formula & space group & experiment & theory & remark & result \\
\hline
Hg7Pm & Fm-3m, #225 & - & r²SCAN & 4f levels left out & calculated electronic band gap 0.0 eV \\
Mn3O5 & P-1, #2 & - & r²SCAN+U & - & ΔEf -1.9 eV per atom \\
X2-Lu2SiO5 & C2/c, #15 & - & r²SCAN & - & ΔEf -3.6 eV per atom \\
Rh6CaP4 & P-6m2, #187 & - & r²SCAN & - & shear elastic modulus 60.5 GPa; E-modulus 166 GPa \\
Y2CrVO6 & P21/c & - & PBE & - & ΔEf -2.9 eV per atom \\
cubic K2LiAlF6 & Fm-3m & K2LiAlF6 (high-temperature form, P3m1): density 2.996 g/cm³ (single crystal, directly measured density) & r²SCAN & - & crystal density 3.15 g/cm³; energy relative to the most stable decomposition products -34 meV/atom; E_coh 4.71 eV per atom \\
ThCoNi4 & Cmmm & - & r²SCAN & - & ΔEf -0.3 eV per atom \\
ThCN & C2/m, #12 & - & r²SCAN & - & shear elastic modulus 37 GPa; E-modulus 99 GPa \\
KWP2O8 & C2/m, #12 & - & r²SCAN & - & magnetization M 0.1 μB per atom \\
Y3C6S2 & P-3m1, #164 & - & r²SCAN & - & shear elastic modulus 84 GPa; E-modulus 208 GPa \\
TiRhMn2O6 & P1, #1 & - & r²SCAN+U & - & maximum magnetic moment on an individual atom 4.01 Bohr magnetons; magnetisation μ0M 0.00 T; min(E_non-FM) − EFM -4 meV per magnetic atom \\
Ni5BaSb3 & Cmcm, #63 & - & r²SCAN & - & calculated electronic band gap 0.0 eV \\
cubic double perovskite FeAgCs2Br6 & - & - & r²SCAN+rVV10 & - & atomic volume 31 Å³/atom \\
MgKP & P-43m, #215 & - & HSEsol & - & atomic volume 25 Å³/atom \\
BiSCl & P6_3mc, #186 & - & r²SCAN+rVV10 & - & magnetization M 0.0 μB per atom \\
OsCoU2 & C2, #5 & - & r²SCAN & - & ΔEf -0.1 eV per atom \\